compound & space group & system & theory & density of states within about 0.2 eV of the Fermi energy [states/eV per atom] \\
\hline
Al2CoRu & P4/mmm, No. 123 & (110) facet, t_film = 8.2 Å & RPBE & 0.931 \\